Computed values

Ga on Ge's site in GeSe2 [Fdd2] was studied in the study of a defect (r2SCAN+rVV10, against HSE06's band edges, with one trapped carrier's self-interaction removed), where its defect formation energy for a midgap Fermi level, minimized over the allowed atomic chemical potentials equals 0.34 eV.
The (0001) surface of IrCu2 [P-3m1] (slab: large) was studied in BEEF-vdW, on RPBE's structures, where its BEEF-vdW hydrogen adsorption energy E_ads equals -0.29 eV, its BEEF-vdW adsorption energy of CO equals -1.74 eV and its ΔE_H* − ΔE_CO* (BEEF-vdW) equals 1.45 eV.